BeMg (space group P-6m2), at 8 GPa by DFT-LDA → DOS near E_F (about ±0.2 eV) 0.214 states/eV per atom
FeGe2LaMn (space group I-4m2), +4.5% strain applied along the [110] axis by RPBE → DOS near E_F (about ±0.2 eV) 1.116 states/eV per atom, spin polarisation of the electronic states near the Fermi level -13.58 %, maximum atom-resolved spin moment 2.865 Bohr magnetons
Co4MnNi3 (space group P-4m2) by WC → DOS near E_F (about ±0.2 eV) 0.984 states/eV per atom, spin polarisation of the electronic states near the Fermi level -24.34 %, maximum atom-resolved spin moment 2.923 Bohr magnetons
Al2CGeZn (space group P3m1), at 4 GPa by DFT (PBE) → DOS near E_F (about ±0.2 eV) 0.379 states/eV per atom
GePbCSn (space group R3m) by SCAN → DOS near E_F (about ±0.2 eV) 0.191 states/eV per atom, average v_F 5.162 10⁵ m/s
NiPt (space group Pm-3m) by DFT (PBEsol) → DOS near E_F (about ±0.2 eV) 1.674 states/eV per atom, average v_F 3.181 10⁵ m/s
alpha′-CoFe by r2SCAN meta-GGA → DOS near E_F (about ±0.2 eV) 0.325 states/eV per atom, average v_F 6.934 10⁵ m/s, spin polarisation of the electronic states near the Fermi level -20.28 %, maximum atom-resolved spin moment 3.095 Bohr magnetons; vs lab value: ordered moment = 3 μB (CuZn type, for Fe, ordered state)
AgAuInPd (space group F-43m), +0.75% isotropic strain within the (111) plane by DFT (PBE) → DOS near E_F (about ±0.2 eV) 0.309 states/eV per atom, average v_F 11.94 10⁵ m/s
Te4Ti5 (space group I4/m) by DFT (PBE) → DOS near E_F (about ±0.2 eV) 0.777 states/eV per atom
FeGe2NiO6 (space group R-3) by DFT (PBE) (remark: not the ground state; doubtful) → DOS near E_F (about ±0.2 eV) 0.525 states/eV per atom, spin polarisation of the electronic states near the Fermi level -99.99 %
GePd2 (space group P63/mmc), at 7.5 GPa by DFT (PBEsol) → DOS near E_F (about ±0.2 eV) 0.473 states/eV per atom
Ba2NbO6Sn (space group P4/mmm), at 5 GPa by DFT (PBEsol) (remark: doubtful) → DOS near E_F (about ±0.2 eV) 0.252 states/eV per atom
AuH2NaO2 (space group Pm), at 8 GPa by DFT (PBE) → DOS near E_F (about ±0.2 eV) 0.102 states/eV per atom
Si4TiW (space group F222) by DFT (PBE) → DOS near E_F (about ±0.2 eV) 0.331 states/eV per atom
BaNaAl8 (space group C2/m), on the lattice of BaSrAl8 by DFT (PBE) (remark: doubtful) → DOS near E_F (about ±0.2 eV) 0.279 states/eV per atom
rutile IrO2 by DFT (PBE) → DOS near E_F (about ±0.2 eV) 0.503 states/eV per atom
alpha-MnTe (space group P63/mmc), -2% isotropic strain within the (0001) plane by DFT (PBE) (remark: doubtful) → DOS near E_F (about ±0.2 eV) 0.179 states/eV per atom, E_strained − E_unstrained 5.033 meV atom⁻¹
ZnCu2WO4 (space group P4/mmm) by PBE+U → DOS near E_F (about ±0.2 eV) 0.447 states/eV per atom
Mo2Nb2W (space group R-3m), (0001)-plane biaxial strain: -3%, cell clamped out of plane by LAK → DOS near E_F (about ±0.2 eV) 0.469 states/eV per atom
AgInCuSn (space group Pmn21), +3.6% shear strain between [100] and [010] by r2SCAN meta-GGA → DOS near E_F (about ±0.2 eV) 0.347 states/eV per atom, E_strained − E_unstrained 2.194 meV atom⁻¹, shear stress 0.846 GPa
RuCoNiSi6 (space group P3m1), +2% biaxial strain in the (0001) plane by DFT (PBE) → DOS near E_F (about ±0.2 eV) 0.366 states/eV per atom
Ba2GeSi3 (space group Imm2), ε = +3% along [010], all other strain components zero by r2SCAN meta-GGA → DOS near E_F (about ±0.2 eV) 0.313 states/eV per atom
CoNi4Ru3 (space group P2/m), shear strain of +1.12% between the [001] and [010] directions by DFT (PBEsol) → DOS near E_F (about ±0.2 eV) 1.460 states/eV per atom, spin polarisation of the electronic states near the Fermi level -22.80 %, maximum atom-resolved spin moment 1.698 Bohr magnetons, E_strained − E_unstrained 0.500 meV atom⁻¹, shear stress 1.230 GPa
AuCuMg2Si2 (space group F222) by AM05 → DOS near E_F (about ±0.2 eV) 0.375 states/eV per atom